DFT-PBE gives zincblende hafnium(III) nitride (remark: doubtful: it includes the strain energy of another functional's geometry) an energy per atom referenced to the P63/mmc structure of 221.3 meV atom⁻¹.
r2SCAN+rVV10 gives BN (F-43m) (remark: doubtful: it includes the strain energy of another functional's geometry) an energy per atom referenced to the P63/mmc structure of 22.18 meV atom⁻¹.
PBE+D3(BJ) predicts that tetragonal Cu (copper) (I4/mmm, #139) (remark: doubtful: it includes the strain energy of another functional's geometry) has an energy per atom referenced to the P63/mmc structure of 36.78 meV atom⁻¹.